Calculated properties

* a-HfO2 with a surface OH coverage of 6.7 per nm², reaction O-H* + Hf(MeCp)2Me(OMe) → O-Hf(MeCp)2Me* + MeOH (Hf(MeCp)2Me(OMe) = methoxo(methyl)bis(methylcyclopentadienyl)hafnium), 1.19 nm² cell: r²SCAN+rVV10 (remark: one patch of a glass that a learned potential made) dTS(H–O) of the bond formed in the reaction 1.02 Å, dTS(Hf–O) of the bond formed in the reaction 2.08 Å, dTS(O–H) of the bond cleaved in the reaction 1.53 Å, dTS(Hf–O) of the bond cleaved in the reaction 3.02 Å, lower limit on the imaginary-mode wavenumber at the TS 30 1/cm, ZPE(TS) − ZPE(separated reactants) 0.10 eV
* amorphous SiO2 with a methylated surface, used as a model of SiOCH, having 2.8 Si-CH3 and 1.4 OH per square nanometer, reaction PhCOOH → C7H5O2* + H* (by O-H scission, opening one of the surface's Si-O bonds; PhCOOH = benzoic acid), 1.45 nm² cell: r²SCAN+rVV10 (remark: one patch of a glass that a learned potential made; the slab may have a lower form) dTS(H–O) of the bond formed in the reaction 1.01 Å, dTS(O–Si) of the bond formed in the reaction 1.74 Å, dTS(O–H) of the bond cleaved in the reaction 1.53 Å, dTS(O–Si) of the bond cleaved in the reaction 2.27 Å, lower limit on the imaginary-mode wavenumber at the TS 102 1/cm